monoclinic Na₂CuFeO₄ (P2/m) was studied in r2SCAN+U (remark: the magnetic order is undecided), where its maximum local magnetic moment equals 3.82 μ_B, its saturation magnetisation μ_0M_s equals 0.00 T, its modulus of the electron spin polarization P(E_F) equals 0.00 % and its energy gain of the FM state over the most stable alternative spin configuration equals -1 meV per magnetic atom. tetragonal Nd₆Zn₅ (I4/mmm) was studied in r2SCAN meta-GGA (remark: 4f moments left out; the magnetic order is undecided), where its maximum local magnetic moment equals 0.13 μ_B, its saturation magnetisation μ_0M_s equals 0.03 T, its modulus of the electron spin polarization P(E_F) equals 3 % and its energy gain of the FM state over the most stable alternative spin configuration equals 2 meV per magnetic atom. Within r2SCAN meta-GGA, monoclinic HgCrTeO₆ (C2/c) is found to have a maximum local magnetic moment of 1.64 μ_B and an energy gain of the FM state over the most stable alternative spin configuration of -6 meV per magnetic atom. Within r2SCAN meta-GGA, triclinic Co₁₃Ir₂ (P-1) is found to have a maximum local magnetic moment of 2.02 μ_B, a saturation magnetisation μ_0M_s of 1.78 T, a modulus of the electron spin polarization P(E_F) of 60 % and an energy gain of the FM state over the most stable alternative spin configuration of 55 meV per magnetic atom. cubic YZr₂Sn (Fm-3m) was studied in r2SCAN+rVV10 (remark: the magnetic order is undecided), where its maximum local magnetic moment equals 0.30 μ_B, its saturation magnetisation μ_0M_s equals 0.11 T, its modulus of the electron spin polarization P(E_F) equals 62 % and its energy gain of the FM state over the most stable alternative spin configuration equals 0.0 meV per magnetic atom. Within r2SCAN meta-GGA, tetragonal Ba₄SnSb (I4mm) (remark: the magnetic order is undecided) is found to have a maximum local magnetic moment of 0.09 μ_B, a saturation magnetisation μ_0M_s of 0.03 T and a modulus of the electron spin polarization P(E_F) of 8 %. tetragonal MnCo₅Ga₂ (P4/mmm) was studied in r2SCAN meta-GGA, where its maximum local magnetic moment equals 3.26 μ_B, its saturation magnetisation μ_0M_s equals 1.29 T, its modulus of the electron spin polarization P(E_F) equals 4 % and its energy gain of the FM state over the most stable alternative spin configuration equals 103 meV per magnetic atom. Within r2SCAN meta-GGA, Ir2MnGa (Fm-3m) is found to have a maximum local magnetic moment of 3.74 μ_B, a saturation magnetisation μ_0M_s of 0.00 T, a modulus of the electron spin polarization P(E_F) of 0.00 % and an energy gain of the FM state over the most stable alternative spin configuration of -40 meV per magnetic atom.